[ωB97X-D3(BJ)] gas-phase reaction Ru(dmbd)(CO)2 + Si(OH)(NH2)3 → RuH(OSi(NH2)3)(dmbd)(CO)2, second reactant: a molecular model of a silanol on nitride; surface modeled: silicon nitride; dmbd: 2,3-dimethylbutadiene (remark: the new group bends back onto the metal, which a surface may not allow): H···O distance for the cleaved bond in the product = 2.62 Å, BO_Mayer(H–O) of the broken bond in the product = 0.00
[ωB97X-D3(BJ)] WO₂Cl₂ + HCOOH → WO(HCOO)(OH)Cl₂ (addition, gas phase): H···O distance for the cleaved bond in the product = 4.14 Å, BO_Mayer(H–O) of the broken bond in the product = 0.00, new W–O bond length in the product = 2.05 Å, Mayer bond order of the new W-O bond in the product = 1.03, new H–O bond length in the product = 0.97 Å, Mayer bond order of the new H-O bond in the product = 0.91
[ωB97X-V] the transition state of the gas-phase protolysis Ru(acac)2(CO)2 + HCl → Ru(acac)Cl(CO)2 + Hacac, singlet path; Hacac: acetylacetone (enol), acac: acetylacetonate: incipient H–O bond distance = 1.04 Å, MBO of the forming H–O bond = 0.71